First-principles data

Formula	Symmetry	Functional	Remark	Formation energy referenced to the Pmmm phases of FeCo₄Pt₅ and FeCo₄Pd₅ [meV atom⁻¹]
Co₄FePd₄Pt	Pmm2, no. 25	r²SCAN	doubtful: it includes the strain energy of another functional's geometry	-0.541